Simulation summary

We ran DFT-r2SCAN on Li₂ClF in P4/mmm (remark: doubtful: the cell and its end members may not have kept one structure) and found that its energy of mixing from LiF and LiCl in the Fm-3m structure is 193.2 meV/atom.